According to r²SCAN + T-matrix and Boltzmann transport, the Si_O defect in β-gallium oxide [C2/m] (3-coordinated O site next to two Ga_tet, uncharged, Si off-site in the optimized geometry, [defect] = 1x10^20 cm^-3) (remark: this method missed its lab check) has an average defect scattering rate of 1.5 THz phonons from mass contrast alone of 0.011 ns⁻¹, an average defect scattering rate of 2 THz phonons from mass contrast alone of 0.042 ns⁻¹, an average defect scattering rate of 3 THz phonons from mass contrast alone of 0.22 ns⁻¹, an average defect scattering rate of 4 THz phonons from mass contrast alone of 0.85 ns⁻¹ and an average defect scattering rate of 6 THz phonons from mass contrast alone of 15 ns⁻¹.